Computed values

NaBaAlWO₆ (F-43m, #216) was studied in r²SCAN, where its D_calc equals 6.68 g/cc, its formation energy with respect to competing phases equals 83 meV atom⁻¹ and its cohesive energy of the solid equals 5.93 eV atom⁻¹.